Simulation summary

TaSnSSe₃ (#156); r²SCAN+rVV10; DOS near E_F (about ±0.2 eV) 0.363 states/eV per atom